DFT results

## SiO2 layer on Si(001) (model no. 2), Si dangling bond (backed by three Si, a model of the Pb1 centre) with added F near the interface, 1.1 Å into the Si from interface 2
HISS results
remark: one site in one model; shallow levels aren't counted; a lower structure may be missing
stable charge across the gap of Si: 0.00 e